Calculated properties

[HSE06] wurtzite AlN [P63mc], C on N's site next to a vacancy of N, charge -1, spin 1/2, about Cs symmetry, nucleus: Al with 2 N at 1.90 Å and 1 C at 1.92 Å, 3.15 Å from the atom with the most spin: ²⁷Al quadrupolar coupling constant = 12.5 MHz, nuclear quadrupole coupling asymmetry η = 0.76, N↑ − N↓ in the atom's Voronoi cell = 0.142 electrons, spin-up minus spin-down s occupation in the atom's PAW sphere = 0.019 electrons, net p-electron spin within the atom's projector augmented-wave sphere = 0.028 electrons, d contribution to the site's PAW-sphere spin magnetisation = 0.006 electrons
[PBEsol on HSE06 geometries] α-Al2O3 [R-3c], Si on Al's site next to interstitial H, charge -1, spin 1/2, about C3 symmetry, nucleus: Al with 6 O at 1.84 to 1.98 Å, 3.2 Å from the atom with the most spin, mean of 3 alike (remark: the sign means little, as η is near 1): ²⁷Al quadrupolar coupling constant = 1.89 MHz